DFT results

| Formula | Symmetry | Functional | Disagreement between the RPA's formation energy and the functional's [eV per atom] |
|---|---|---|---|
| SrScZrAs3 | P21/m | derived from VASP (SCAN) and from the RPA on formation and cohesion (on r²SCAN's orbitals) | 0.06 |
| CO₄Ti₄ | C2/m | derived from our DFT code (r²SCAN) and from the RPA on formation and cohesion (on r²SCAN's orbitals) | 0.10 |
| HfIrSi | Pnma | derived from VASP (r²SCAN) and from the RPA on formation and cohesion (on r²SCAN's orbitals) | 0.12 |
| ordered AgGa₀.₅Al₀.₅S₂ | I4̄ | derived from our DFT code (r²SCAN) and from the RPA on formation and cohesion (on r²SCAN's orbitals) | 0.03 |
| Be₂CuGaTe₄ | I4̄ | derived from our DFT code (r²SCAN) and from the RPA on formation and cohesion (on r²SCAN's orbitals) | 0.08 |
| ScRh3Al | C2/m | derived from our DFT code (r²SCAN) and from the RPA on formation and cohesion (on r²SCAN's orbitals) | 0.06 |
| Ru₂Ti₃W₅ | P4/mmm | derived from our DFT code (r²SCAN) and from the RPA on formation and cohesion (on r²SCAN's orbitals) | 0.05 |
| spinel zinc aluminum selenide | - | derived from our DFT code (r²SCAN) and from the RPA on formation and cohesion (on r²SCAN's orbitals) | 0.09 |
| C₂CoLa | Amm2 | derived from VASP (r²SCAN) and from the RPA on formation and cohesion (on r²SCAN's orbitals) | 0.00 |
| CaGa₂Rh | Cmcm | derived from our DFT code (r²SCAN) and from the RPA on formation and cohesion (on r²SCAN's orbitals) | 0.07 |
| IrSiTa | Pnma | derived from VASP (r²SCAN) and from the RPA on formation and cohesion (on r²SCAN's orbitals) | 0.06 |
| NiPtSc₂ | Fm3̄m | derived from VASP (r²SCAN) and from the RPA on formation and cohesion (on r²SCAN's orbitals) | 0.03 |
| C₂N₃Ti₈ | C2/m | derived from our DFT code (r²SCAN) and from the RPA on formation and cohesion (on r²SCAN's orbitals) | 0.11 |
| chalcopyrite zinc silicon nitride | - | derived from VASP (r²SCAN) and from the RPA on formation and cohesion (on r²SCAN's orbitals) | 0.03 |
| PtTi₂W₃ | P4/mmm | derived from our DFT code (r²SCAN) and from the RPA on formation and cohesion (on r²SCAN's orbitals) | 0.05 |